DFT results

a-In–Ga–Zn–O with cation ratio In:Ga:Zn = 3:1:1, O atom (bonded to 2 In and 1 Ga; 3.72 Å from the defect) at an O vacancy holding two H (charge 0; as two H on metals; the missing O was bonded to 3 In and 1 Zn; nearest metals In at 2.1 Å, In at 2.1 Å, Zn at 2.3 Å, In at 2.5 Å and Zn at 2.9 Å) by LAK on r²SCAN geometries (remark: such values missed their lab check; a learned potential made the glass) -> oxygen-17 quadrupolar coupling C_Q 5.66 MHz
aqueous H2SO5 oxidation of the Si-C bond in a Si(OH)2F-CH3 cluster representing low-k SiCOH, +3 explicit H2O, [preassociated etchant] = 1 M, stepwise oxidation by r²SCAN-D4/SMD//B3LYP-D4 (remark: this method missed its lab check) -> Gibbs free energy barrier at 25 °C (largest rise from the reactants or any preceding minimum) 87.6 kJ mol⁻¹, log10 of the per-bond transition state theory rate in s⁻¹ at 25 °C with 1 M preformed etchant complex -2.6
4H-SiC (P63mc), B on C's site next to Si on C's site, in its lowest form at each charge by HSE06 (remark: not checked against measurements) -> ε(0/-1) − E_VBM at ΔV/V = -1.5% (hydrostatic) 1.515 eV, ε(0/-1) − E_VBM at ΔV/V = +1.5% (hydrostatic) 1.446 eV, defect level E(0/-1) − Ev, (001) biaxial strain of -2% 1.617 eV, defect level E(0/-1) − Ev, (001) biaxial strain of +2% 1.207 eV, thermodynamic transition level (0/-1) relative to the valence band maximum, uniaxial stress along [100] giving -1% strain, energetically preferred orientation 1.543 eV, thermodynamic transition level (0/-1) relative to the valence band maximum, uniaxial stress along [100] giving +1% strain, energetically preferred orientation 1.452 eV
an O vacancy near the interface of orthorhombic HfO2(100) on amorphous Al2O3, 0.1 Å into the amorphous Al2O3 from interface 2, at a site bonded to 2 Al + 2 Hf by HSE06 (remark: one site in one model) -> net spin polarization N↑ − N↓ in charge state -1 1 Bohr magnetons, d(Al–Al), shortest across the vacancy in the -1 charge state 2.81 angstrom, peak single-atom spin from Hirshfeld population analysis, on Hf, in the -1 charge state 0.39 Bohr magnetons
Co/Si-terminated CoSi2(110) with adsorbed CH3C(CH)O by rev-vdW-DF2 (remark: this method missed its lab check) -> formation energy referenced to gas-phase CH4, H2O and H2 2.07 eV
baddeleyite-type HfO2, Y_Hf-Y_Hf pair, charge -1, spin 1/2, about C1 symmetry, nucleus: O with 2 Hf at 1.99 to 2.12 Å and 1 Y at 2.17 Å, 2.9 Å from the atom with the most spin by DD-PBE0 on HSE06 geometries (remark: a lower, rearranged state exists) -> ¹⁷O Fermi contact term -5.98 MHz, anisotropic ¹⁷O hyperfine coupling constant b (A∥ = a + 2b) -5.32 MHz, ¹⁷O quadrupolar coupling constant CQ -1.21 MHz, integrated spin magnetization in the atom's Voronoi volume 0.029 electrons
orthorhombic (Pca2_1) Hf0.5Zr0.5O2(001) ferroelectric capacitor with Mo(110) electrodes at zero bias, film 8 cation planes thick, ordered alloying, bcc Mo at the film's in-plane lattice constant, sharp monodomain, cubic fluorite reference for P, Pt monolayer substituting the top electrode's film-side first plane, polarization pointing from the top interface toward the bottom by LDA on r²SCAN+rVV10 geometries (remark: not checked against measurements; an electrode reconstructed) -> change in the top-interface n-type Schottky barrier height relative to the unmodified interface 0.61 eV
ordered Hf0.5Zr0.5O2 (Pc), H_i-W_Hf pair, polar orthorhombic phase, Hf and Zr in alternate (001) planes, charge -2, spin 1/2, about C1 symmetry, nucleus: Zr with 7 O at 2.05 to 2.22 Å, 3.44 Å from the atom with the most spin by HSE06 -> integrated spin magnetization in the atom's Voronoi volume 0.004 electrons, atomic s spin population ρs (PAW sphere) 0.002 electrons, integrated d spin density inside the atomic PAW sphere 0.002 electrons
missing O atom near the interface of noncrystalline SiO2 with the β-Ga2O3(-201) surface, site 0.9 Å inside β-Ga2O3, measured from interface 2, coordinated by 3 Ga by HSE06 (remark: one site in one model; not converged with the cell's size; this method missed its lab check; includes rebonding) -> configuration-coordinate difference ΔQ between the +2 and 0 charge states 18.1 amu^½ Å
atomic I adsorbed on Al-terminated θ-CuAl2(001) precovered with 15.7 Al per nm², 1.46 nm² cell by RPBE//rev-vdW-DF2 (remark: the same calculation in rev-vdW-DF2 missed its lab check on clean surfaces) -> adsorption energy ΔE_ads (exothermic negative) -2.41 eV, ΔE_ads relative to the clean surface (positive = weaker adsorption) -0.02 eV
bilayer of a-Al2O3 on top of a-InGa3Zn2O8, Ga atom (bonded to 3 O at 2.00 to 2.21 Å; 1.8 Å from the defect's centre; 0.9 Å into the amorphous Al2O3 from the interface) at an O vacancy (charge 0; 1.9 Å into the amorphous Al2O3 from the interface) in a stack by PBEsol ΔSCF on HSE06 geometries (remark: atoms' shifts narrowly missed their lab check; one small model of the interface; includes this model's interface dipole) -> Ga 2p core-level shift with respect to the mean binding energy in the interior of a-InGa3Zn2O8 without the defect -0.38 eV, initial-state Ga 2p CLS vs. the mean line of the defect-free a-InGa3Zn2O8 interior 0.05 eV, final-state shift ΔEFS(Ga 2p) vs. the mean line inside a-InGa3Zn2O8 without the defect -0.43 eV
amorphous SiO2 with 4.1 OH groups/nm², Mo atom (in Cl3Mo; bonded to 3 Cl, and to 2 O of the surface) of the adsorbed product of the step O-H* + O-MoCl4* → (O)2MoCl3* + HCl (earlier: MoCl5 binds at O-H and loses Cl as HCl), coverage 0.69 × 10¹⁴ cm⁻² by r²SCAN+rVV10 (remark: one small patch, and a learned potential made the glass; the surface is metastable, as it has a lower form; the product may have lower forms) -> shortest Mo–Cl bond length 2.26 angstrom, max. Mo-Cl bond distance 2.35 angstrom, minimum Mo–O bond distance to the substrate 1.78 angstrom, length of the longest bond from molybdenum to surface oxygen 1.85 angstrom, height above the topmost non-hydrogen atom of the adsorbate-free surface 0.7 angstrom